Computed values

At the r²SCAN-L level, CS14 in R-3m shows a mh* (harmonic average over directions) of 3.305 m_e.

According to HSE06 hybrid DFT, WCo2Ni in P4/mmm (+2.4% uniaxial strain parallel to [001]) (remark: doubtful: the average over energy may be far from the value at the Fermi level itself, and can even change the other way) has a near-Fermi-level density of states (DOS, window half-width ≈ 0.2 eV) of 0.274 states/eV per atom.

At the revPBE0 level, C10F8 in P2_1/c (at 1.5 gigapascals) shows a computed band-gap energy of 4.71 eV.

At the PET-OMat-S (machine-learned potential) level, BaAgSi6 in P4/mmm shows a formation energy of 0.09 eV atom⁻¹.

At the DFT (PBEsol) level, HfTi2Ni4Sb4 in Ama2 (using the HfTi2Pt4Sb4 cell parameters) (remark: doubtful) shows a mh* (harmonic average over directions) of 0.630 m_e.

At the r2SCAN meta-GGA level, K2TaNbO6 in Cm shows an atomic volume of 12.9 A^3/atom.

At the SevenNet-l3i5 (machine-learned potential) level, ZrSiSe4 in I41/a shows a formation energy of -0.68 eV atom⁻¹.

According to SevenNet-0 (machine-learned potential), CaPdPO6 in P312 (using the BaPdPO6 cell parameters) has a B0 of 52 GPa.

At the r2SCAN meta-GGA level, Ba5SrTi4O14 in Amm2 shows a distance from Sr to its farthest first-shell neighbor of 2.830 Å.

According to DFT (PBEsol), GdCoPbSi2 in Aem2 has a net magnetic moment μ of 1.38 Bohr magnetons per atom.

At the MN15-L level, Ag3AlGa2S6 in P31c shows an energy at which optical absorption first reaches 10 per micrometre of 2.904 eV, a power reflection coefficient at 589 nm of 24.93 %, a 589 nm refractive index of 2.994, a 589 nm extinction coefficient of 0.008, a 193 nm refractive index of 2.479 and a 193 nm extinction coefficient of 1.698.

At the N12 level, MnFeCd in Pnma shows a near-Fermi-level density of states (DOS, window half-width ≈ 0.4 eV) of 1.051 states/eV per atom, a spin polarisation near the Fermi level of -32.46 % and a largest local magnetic moment (spin contribution) of 3.020 μ_B.

According to rev-vdW-DF2, CdSe in P63/mmc (started as C2/m) has a Hill shear modulus of 12.56 GPa, an isotropic Young's modulus in the Voigt–Reuss–Hill (VRH) scheme of 34.81 GPa, a C11 of 74.66 GPa, a C12 of 59.15 GPa, a C13 of 32.22 GPa and a C33 of 67.65 GPa. In experiments on CdSe (P63mc), the shear modulus is 15.3 GPa and the Young's modulus is 50 GPa.

At the BLYP level, Y3AgPd2Si2Ge in Amm2 (+1% uniaxial strain parallel to [100]) shows a computed band-gap energy of 0.00 eV.

At the r2SCAN meta-GGA level, La2Mn3ZnSn4 in P-4m2 (remark: not the ground state; doubtful: it includes the strain energy of another functional's geometry) shows a formation energy of -0.43 eV atom⁻¹.

According to r2SCAN meta-GGA, scandium dodecaboride in Fm-3m (at 4.5 gigapascals) has a near-Fermi-level density of states (DOS, window half-width ≈ 0.4 eV) of 0.076 states/eV per atom.

According to DFT (PBEsol), ScGa5B2N8 in P3m1 (using the ScAl5B2N8 cell parameters) has an average electron effective mass of 0.78 m_e.

At the HSE06 hybrid DFT level, sulvanite-type NbCu3Te4 shows a computed smallest valence-to-conduction band gap at the same k-point of 2.007 eV.

At the DFT (PBEsol) level, Hf2Ir2CoNiAl2 in P-4m2 (+2% uniaxial strain parallel to [100]) shows a net magnetic moment μ of 0.13 Bohr magnetons per atom.

According to PET-OMat-S (machine-learned potential), CaOsCoC2 in I-4m2 has a B0 of 116 GPa.

According to HSE06 hybrid DFT, ordered Al2Te0.5Se2.5 in C2 has an energy at which optical absorption first reaches 10 per micrometre of 3.041 eV, a power reflection coefficient at 589 nm of 30.18 %, a 589 nm refractive index of 3.437, a 589 nm extinction coefficient of 0.064, a 193 nm refractive index of 2.451 and a 193 nm extinction coefficient of 2.771.

At the DFT (PBEsol) level, ZrTiNi2Au2Al2 in P3m1 shows a formation energy of -0.58 eV atom⁻¹.

At the HSE06 hybrid DFT level, PuIn2 in Fd-3m shows a computed band-gap energy of 0.00 eV.

According to MGGAC, ZrHfSnSe6 in P3m1 (using the ZrTiSnSe6 cell parameters) has a computed smallest valence-to-conduction band gap at the same k-point of 1.467 eV.